Computed values

- FeGaCrO4 (P4122): r²SCAN+U magnetic moment 0.00 μB per atom
- SnTeO4F2 (P21/c): r²SCAN+rVV10 density 6.11 g/cm³, energy above competing phases 56 meV/atom, cohesive energy 4.04 eV/atom
- tin oxide Sn3O4 (Pca2_1): r²SCAN+rVV10 bulk modulus 34 GPa
- half-Heusler TiRhSn(100) slab: r2SCAN work function 4.09 eV
- aluminum tin sulfide Al2SnS4 (Fddd): r²SCAN+rVV10 magnetic moment 0.00 μB per atom
- Sr2TiGeO6 (P4/mmm), (101) surface: r2SCAN surface energy 1.17 J/m²
- Mg16Sb8N23Cl (P1): r²SCANh magnetic moment 0.00 μB per atom
- Be2NF (P-4m2): r²SCAN+rVV10 calculated band gap 3.86 eV
- titanium manganese cobalt antimonide TiMn2Co4Sb3 (I-4m2): r2SCAN (remark: the magnetic order is undecided) magnetic moment 0.91 μB per atom
- Li16Ca8Si7O28(O2)2 (I-42m): HSE06 formation energy -2.58 eV per atom
- Ta2N3 (P-4m2), (001) surface, slab: large: RPBE adsorption energy of H by RPBE -0.68 eV, adsorption energy of Cl by RPBE 0.22 eV, adsorption energy of H less that of Cl by RPBE -0.90 eV
- potassium molybdenum oxide K2MoO4 (C2/m): DD-r²SCANH with spin-orbit coupling calculated band gap 8.09 eV
- GaAl3Ge4As4O24 (P-3): DD-r²SCANH with spin-orbit coupling calculated band gap 5.95 eV
- La2GeTe (P4_2/mmc): r²SCAN+rVV10 shear modulus 34 GPa, Young's modulus 85 GPa
- copper zinc aluminum sulfide CuZn2AlS4 (I-4), (100) facet, slab: large: the study of adsorption in HSE06 (starting from r²SCAN's structures) adsorption energy of CO by HSE06 -0.95 eV
- manganese titanium oxide MnTi4O10 (I4_1/a), (211) facet: the study of adsorption in HSE06 (starting from r²SCAN's structures) adsorption energy of H2O by HSE06 -0.79 eV, adsorption energy of NH3 by HSE06 -1.29 eV, adsorption energy of H2O less that of NH3 by HSE06 0.51 eV
- Ce(CO3)(OH)2 (P2_1): r²SCAN+rVV10 formation energy -2.04 eV per atom
- BaCu2O4 (P4/mnc): r2SCAN density 4.94 g/cm³, energy above competing phases 57 meV/atom, cohesive energy 4.42 eV/atom
- Rh2Si3Te3 (Pc): r²SCAN+rVV10 density 6.62 g/cm³, energy above competing phases 168 meV/atom, cohesive energy 4.49 eV/atom
- Zn4In8Se15S (P1): G0W0 with spin-orbit coupling calculated band gap 2.16 eV
- thorium oxide ThO2 (P4_2/mnm): r²SCAN+rVV10 formation energy -3.99 eV per atom; vs expt.: ThO2 (fluorite, Fm-3m): formation enthalpy -293 kcal/mol (298 K)
- Na3GaSiO5 (Pna2_1): r2SCAN formation energy -2.33 eV per atom
- vanadium technetium cobalt silicide V2Tc2CoSi (P-3m1): r2SCAN largest atomic moment 1.15 μB, magnetisation 0.15 T, size of the spin polarisation at Fermi level 96 %, lead of parallel spins over the best other order 36 meV per magnetic atom
- Ba8Zr3TiSe2S14 (Cmmm), light: sun, lifetime: 1, gap: HSE06, bands: semilocal: AMSET (on r²SCAN's bands) mobility of electrons in the cell 51.0 cm²/(V s), mobility of holes in the cell 8.3 cm²/(V s)